DFT results

Fe2SSe in P4mm, neutral Se vacancy, 32-atom cell
functional: r2SCAN+rVV10
DOS within ~0.4 eV of EF: 0.893 states/eV per atom
spin polarization P close to the Fermi level: -15.23 %
total magnetization of the cell: 47.12 μB
largest local magnetic moment (spin contribution): 2.987 μB

A15 Mo3Si in Pm-3n, Ir substituting for Mo, 1 in 24
functional: vdW-DF-cx
DOS within ~0.4 eV of EF: 0.529 states/eV per atom

AlAuCu in No. 40
functional: EV93
remark: doubtful
DOS within ~0.4 eV of EF: 0.255 states/eV per atom

ordered Cu2Te0.5Se2.5 in No. 59
functional: HISS
DOS within ~0.4 eV of EF: 0.447 states/eV per atom

GeP3Te4Y8 in No. 166
functional: HSEsol
DOS within ~0.4 eV of EF: 0.278 states/eV per atom

Ca2IrSn8 in No. 123, neutral V_Sn defect (site 1 of 3), periodic cell with 33 atoms
functional: hybrid DFT (HSE06)
DOS within ~0.4 eV of EF: 0.349 states/eV per atom

Ag3SbTe4 in No. 12, Po_Te defect (next to 4 Ag and 2 Sb), 1/12 substitution
functional: DFT (r2SCAN)
DOS within ~0.4 eV of EF: 0.410 states/eV per atom

Sc4BiSe3 in Pmmm, neutral Bi-on-Se antisite (site 1 of 2), 32-atom cell
functional: hybrid DFT (HSE06)
DOS within ~0.4 eV of EF: 0.441 states/eV per atom

Hf3Te2 in No. 139, Bi_Hf defect (13-fold site), 1/15 substitution
functional: OFR2
DOS within ~0.4 eV of EF: 0.539 states/eV per atom

In2Mg5Sr in No. 71, Sn_In defect, 1/6 substitution
functional: MS2
DOS within ~0.4 eV of EF: 0.367 states/eV per atom

PdTaTe2 in No. 14
functional: DFT (LDA)
DOS within ~0.4 eV of EF: 0.427 states/eV per atom

IrSn in No. 164, Si_Sn defect, 1/18 substitution
functional: DFT (PBEsol)
DOS within ~0.4 eV of EF: 0.403 states/eV per atom

Ca2Ga3Pd4Si in No. 115, Pt_Pd defect (site 1 of 3), doped with 25% platinum
functional: hybrid DFT (HSE06)
DOS within ~0.4 eV of EF: 0.368 states/eV per atom

CGeTi2 in No. 166, Mo_Ti defect, 1/14 substitution
functional: DFT (LDA)
DOS within ~0.4 eV of EF: 0.564 states/eV per atom

K2NiF4-type O4RuSr2, Fe_Ru defect, 1/5 substitution
functional: DFT (r2SCAN)
remark: doubtful: two programs disagree under PBEsol
DOS within ~0.4 eV of EF: 0.173 states/eV per atom
total magnetization of the cell: 4 μB
largest local magnetic moment (spin contribution): 3.930 μB

Ag5Ca4Mg in No. 123, Sc_Ca defect (8-fold site), 1/16 substitution
functional: vdW-DF2
DOS within ~0.4 eV of EF: 0.609 states/eV per atom

ordered W1.5Mo1.5Al in No. 155, Ga_Al defect, 1/8 substitution
functional: vdW-DF-cx
DOS within ~0.4 eV of EF: 0.409 states/eV per atom

AlCuNiZn in No. 99
functional: WC
DOS within ~0.4 eV of EF: 0.348 states/eV per atom

MnSnSb2O8 in Cmmm
functional: hybrid DFT (HSE06)
remark: not the ground state
DOS within ~0.4 eV of EF: 0.074 states/eV per atom
spin polarization P close to the Fermi level: 98.43 %
largest local magnetic moment (spin contribution): 4.365 μB

Mn3Ge in P63/mmc, Ga substituting for Ge, 25% Ga
functional: DFT (LDA)
remark: doubtful
DOS within ~0.4 eV of EF: 1.112 states/eV per atom
spin polarization P close to the Fermi level: 0.47 %
total magnetization of the cell: 0.304 μB
largest local magnetic moment (spin contribution): 1.495 μB

anti-CdI2-type OTi2
functional: GFN1-xTB (tight binding)
DOS within ~0.4 eV of EF: 2.733 states/eV per atom

Y4ZnGa3 in Pmm2, Sn substituting for Ga (site 3 of 3), 1 in 12
functional: vdW-DF2
DOS within ~0.4 eV of EF: 0.981 states/eV per atom

Pt4Si4Zr3 in No. 12, Ga_Si defect (next to 6 Pt and 3 Zr), 1/12 substitution
functional: HSEsol
DOS within ~0.4 eV of EF: 0.249 states/eV per atom

Sr2Zn2In3Ga3 in C2
functional: DFT (PBEsol)
DOS within ~0.4 eV of EF: 0.328 states/eV per atom
Hill shear modulus: 24.76 GPa
polycrystalline Young's modulus (Hill): 63.84 GPa
highest Γ-point phonon frequency of the simulation cell: 224.9 1/cm
mixing enthalpy with respect to I4mm SrZnIn3 and I4mm SrZnGa3: 26.57 meV per atom
VRH Poisson's ratio: 0.289

CS4Sc8 in No. 166
functional: hybrid DFT (HSE06)
DOS within ~0.4 eV of EF: 0.416 states/eV per atom

Ta2NbWS8 in Pmm2
functional: rVV10
DOS within ~0.4 eV of EF: 0.569 states/eV per atom

BPt2 in No. 194
functional: DFT (r2SCAN)
DOS within ~0.4 eV of EF: 0.471 states/eV per atom

GeInPd4Pt in No. 123, neutral Pd_Ge defect, periodic cell with 28 atoms
functional: r2SCAN+rVV10
DOS within ~0.4 eV of EF: 0.620 states/eV per atom

N2O3Sc6 in No. 12
functional: OFR2
DOS within ~0.4 eV of EF: 0.364 states/eV per atom
mixing enthalpy with respect to C2/m Sc6N5 and C2/m Sc6O5: -63.39 meV per atom

C49 HfSi2, Pb_Si defect (next to 4 Hf and 4 Si), doped with 12.5% lead
functional: DFT (r2SCAN)
remark: doubtful: the k-mesh, or the interpolation on it, may be too coarse
DOS within ~0.4 eV of EF: 0.276 states/eV per atom

Ga2Ir2La in No. 139, neutral V_Ga defect, periodic cell with 25 atoms
functional: DFT (PBEsol)
DOS within ~0.4 eV of EF: 0.573 states/eV per atom

NbAu2 in P6/mmm, Y substituting for Nb, 1 in 9
functional: hybrid DFT (HSE06)
DOS within ~0.4 eV of EF: 0.256 states/eV per atom